Calculated properties

Task: estimate the r2SCAN meta-GGA result for Co$_2$Ru$_2$Ir$_5$ (#2).
Answer: elastic shear modulus 189 GPa, Young's modulus 472 GPa, Poisson coefficient 0.25, volumetric mass density 17.7 g/cc, incompressibility K 314 GPa and A^U 0.35

Task: estimate the r2SCAN meta-GGA result for Nb$_3$Mo$_5$ (#229).
Answer: elastic shear modulus 96.8 GPa, Young's modulus 256 GPa, Poisson coefficient 0.32, volumetric mass density 9.61 g/cc, incompressibility K 238 GPa and A^U 0.57

Task: estimate the r2SCAN+U result for Ag2CuFeO4 (P2/m).
Answer: elastic shear modulus 40.4 GPa, Young's modulus 111 GPa, Poisson coefficient 0.38, volumetric mass density 6.86 g/cc, incompressibility K 142 GPa and A^U 6.8

Q: What does r2SCAN meta-GGA give for RhPtB (#31)?
A: The elastic shear modulus is 68.8 GPa, the Young's modulus is 189 GPa, the Poisson coefficient is 0.37, the volumetric mass density is 13.7 g/cc, the incompressibility K is 252 GPa and the A^U is 0.60.

Task: estimate the r2SCAN meta-GGA result for EuMn$_2$P$_2$ (#164).
Answer: elastic shear modulus 49.6 GPa, Young's modulus 117 GPa, Poisson coefficient 0.18, volumetric mass density 5.40 g/cc, incompressibility K 60.7 GPa and A^U 0.25

Task: estimate the r2SCAN meta-GGA result for ordered Sc$_2$Ga$_{2.5}$Al$_{0.5}$ (#83).
Answer: elastic shear modulus 59.9 GPa, Young's modulus 147 GPa, Poisson coefficient 0.23, volumetric mass density 4.98 g/cc, incompressibility K 89.6 GPa and A^U 0.31

Task: estimate the r2SCAN meta-GGA result for Sr8RhAgAu2 (P2/m).
Answer: elastic shear modulus 9.6 GPa, Young's modulus 25.1 GPa, Poisson coefficient 0.31, volumetric mass density 4.43 g/cc, incompressibility K 21.8 GPa and A^U 0.41

Q: What does r2SCAN meta-GGA give for Ca$_6$In$_5$Bi (#65)?
A: The elastic shear modulus is 21.3 GPa, the Young's modulus is 53.6 GPa, the Poisson coefficient is 0.26, the volumetric mass density is 4.92 g/cc, the incompressibility K is 36.9 GPa and the A^U is 1.1.

Task: estimate the r2SCAN meta-GGA result for Li8Ta2O9 (P-1).
Answer: elastic shear modulus 73.4 GPa, Young's modulus 180 GPa, Poisson coefficient 0.22, volumetric mass density 5.18 g/cc, incompressibility K 108 GPa and A^U 0.26

Task: estimate the r2SCAN meta-GGA result for Ba3CaPdO6 (R-3c).
Answer: elastic shear modulus 52.3 GPa, Young's modulus 134 GPa, Poisson coefficient 0.28, volumetric mass density 6.13 g/cc, incompressibility K 102 GPa and A^U 0.13

Q: What does r2SCAN+rVV10 give for GaAlS$_3$ (#36)?
A: The elastic shear modulus is 26.4 GPa, the Young's modulus is 66.6 GPa, the Poisson coefficient is 0.26, the volumetric mass density is 3.28 g/cc, the incompressibility K is 36.3 GPa and the A^U is 4.9.

Task: estimate the r2SCAN meta-GGA result for SmAgAs$_2$ (#62).
Answer: elastic shear modulus 47.5 GPa, Young's modulus 120 GPa, Poisson coefficient 0.26, volumetric mass density 7.94 g/cc, incompressibility K 81.7 GPa and A^U 0.22

Task: estimate the r2SCAN meta-GGA result for Ca$_3$La$_2$ (#166).
Answer: elastic shear modulus 11.3 GPa, Young's modulus 28.6 GPa, Poisson coefficient 0.26, volumetric mass density 3.17 g/cc, incompressibility K 20.2 GPa and A^U 2.6

Task: estimate the r2SCAN+rVV10 result for BaBiSb (P21/m).
Answer: elastic shear modulus 18.4 GPa, Young's modulus 46.4 GPa, Poisson coefficient 0.26, volumetric mass density 7.14 g/cc, incompressibility K 31.2 GPa and A^U 0.83

Task: estimate the r2SCAN meta-GGA result for RhPt3Cu2 (P4/mmm).
Answer: elastic shear modulus 84.5 GPa, Young's modulus 225 GPa, Poisson coefficient 0.33, volumetric mass density 16.3 g/cc, incompressibility K 226 GPa and A^U 0.73

Task: estimate the r2SCAN meta-GGA result for double perovskite Sr$_2$SmSbO$_6$.
Answer: elastic shear modulus 71.6 GPa, Young's modulus 184 GPa, Poisson coefficient 0.28, volumetric mass density 6.21 g/cc, incompressibility K 141 GPa and A^U 0.24
Measurements on Sr2SmSbO6 (tetragonal) find a density of 6.26 g/cm³.

Task: estimate the r2SCAN meta-GGA result for YPtAuZn (#160).
Answer: elastic shear modulus 34.4 GPa, Young's modulus 93.0 GPa, Poisson coefficient 0.35, volumetric mass density 11.6 g/cc, incompressibility K 101 GPa and A^U 0.45

Q: What does r2SCAN meta-GGA give for Ba5Ru2O9Br2 (P63/mmc)?
A: The elastic shear modulus is 23.3 GPa, the Young's modulus is 60.8 GPa, the Poisson coefficient is 0.30, the volumetric mass density is 5.19 g/cc, the incompressibility K is 50.9 GPa and the A^U is 1.1.

Task: estimate the r2SCAN meta-GGA result for L12 TiZn$_3$ (#221).
Answer: elastic shear modulus 44.8 GPa, Young's modulus 119 GPa, Poisson coefficient 0.32, volumetric mass density 6.95 g/cc, incompressibility K 112 GPa and A^U 4.2

Task: estimate the r2SCAN meta-GGA result for TaMo$_3$Fe$_8$ (#156).
Answer: elastic shear modulus 111 GPa, Young's modulus 283 GPa, Poisson coefficient 0.27, volumetric mass density 9.61 g/cc, incompressibility K 204 GPa and A^U 0.04

Q: What does r2SCAN meta-GGA give for La$_2$Cu$_6$Si$_3$ (#189)?
A: The elastic shear modulus is 37.1 GPa, the Young's modulus is 99.0 GPa, the Poisson coefficient is 0.34, the volumetric mass density is 6.53 g/cc, the incompressibility K is 100 GPa and the A^U is 0.05.

Q: What does r2SCAN meta-GGA give for Y$_2$NiIr$_3$Ga$_4$ (#115)?
A: The elastic shear modulus is 34.9 GPa, the Young's modulus is 97.1 GPa, the Poisson coefficient is 0.39, the volumetric mass density is 10.4 g/cc, the incompressibility K is 146 GPa and the A^U is 0.32.

Q: What does r2SCAN meta-GGA give for YPd2In (P63/mmc)?
A: The elastic shear modulus is 34.5 GPa, the Young's modulus is 93.5 GPa, the Poisson coefficient is 0.36, the volumetric mass density is 8.56 g/cc, the incompressibility K is 109 GPa and the A^U is 0.04.

Task: estimate the r2SCAN+rVV10 result for MnFeSe4 (P2/m).
Answer: elastic shear modulus 19.7 GPa, Young's modulus 50.7 GPa, Poisson coefficient 0.28, volumetric mass density 5.87 g/cc, incompressibility K 33.5 GPa and A^U 3.0

Task: estimate the r2SCAN meta-GGA result for LaRhPN (P4/nmm).
Answer: elastic shear modulus 85.7 GPa, Young's modulus 220 GPa, Poisson coefficient 0.28, volumetric mass density 7.53 g/cc, incompressibility K 165 GPa and A^U 0.20

Task: estimate the r2SCAN meta-GGA result for Nb$_3$Mo$_2$Rh (#123).
Answer: elastic shear modulus 68.8 GPa, Young's modulus 187 GPa, Poisson coefficient 0.36, volumetric mass density 9.63 g/cc, incompressibility K 226 GPa and A^U 1.2

Q: What does r2SCAN meta-GGA give for Zr6FeCo (Amm2)?
A: The elastic shear modulus is 35.8 GPa, the Young's modulus is 96.0 GPa, the Poisson coefficient is 0.34, the volumetric mass density is 6.86 g/cc, the incompressibility K is 99.4 GPa and the A^U is 0.30.

Q: What does r2SCAN+rVV10 give for Ba$_2$YAg$_5$Se$_6$ (#12)?
A: The elastic shear modulus is 21.0 GPa, the Young's modulus is 55.8 GPa, the Poisson coefficient is 0.33, the volumetric mass density is 6.46 g/cc, the incompressibility K is 52.0 GPa and the A^U is 0.71.

Q: What does r2SCAN+U give for fergusonite CeNbO$_4$?
A: The elastic shear modulus is 45.8 GPa, the Young's modulus is 122 GPa, the Poisson coefficient is 0.33, the volumetric mass density is 6.01 g/cc, the incompressibility K is 107 GPa and the A^U is 1.6.

Task: estimate the r2SCAN+rVV10 result for C2H16N4O18P2U2 (P-1).
Answer: elastic shear modulus 12.7 GPa, Young's modulus 33.3 GPa, Poisson coefficient 0.31, volumetric mass density 3.43 g/cc, incompressibility K 25.2 GPa and A^U 2.7

Q: What does r2SCAN meta-GGA give for Sc$_4$PdAgGa$_2$ (#166)?
A: The elastic shear modulus is 32.3 GPa, the Young's modulus is 87.2 GPa, the Poisson coefficient is 0.35, the volumetric mass density is 5.86 g/cc, the incompressibility K is 95.4 GPa and the A^U is 2.4.

Task: estimate the r2SCAN meta-GGA result for ErPdTl (P-62m).
Answer: elastic shear modulus 31.5 GPa, Young's modulus 85.3 GPa, Poisson coefficient 0.35, volumetric mass density 12.3 g/cc, incompressibility K 95.1 GPa and A^U 0.19